{"compound": "Ca₄Sb₂S", "space_group": "I4̄2d, no. 122", "method": "r2SCAN+rVV10", "net magnetic moment [μB per atom]": 0.00}
{"compound": "RbHg₄", "space_group": "I4/mmm, no. 139", "method": "r2SCAN", "net magnetic moment [μB per atom]": 0.00}
{"compound": "Lu₃AlO₆", "space_group": "Ia3̄, no. 206", "method": "r2SCAN", "net magnetic moment [μB per atom]": 0.00}
{"compound": "Hf₃TaV₃C₃Cl₈", "space_group": "P3m1, no. 156", "method": "r2SCAN", "net magnetic moment [μB per atom]": 0.00}